Simulation summary

formula & method & remark & activation barrier from the separately adsorbed reactants [eV] \\
\hline
the reaction Rh(CH2CHCH2)* + O* → Rh(CH2CHCH)* + OH* on Rh(211) & optB88-vdW//rev-vdW-DF2 & the same calculation in rev-vdW-DF2 missed its lab check & 1.25 \\
Al(CH$_3$)$_2$Cl$_2$* + ScCl$_2$* -> Al(CH$_3$)Cl$_2$* + Sc(CH$_3$)Cl$_2$* on Al/Sc-terminated Al$_3$Sc (111) & optB88-vdW//rev-vdW-DF2 & the same calculation in rev-vdW-DF2 missed its lab check; the saddle is only one stage's, and another may be higher; DFT didn't follow the whole path & 0.92 \\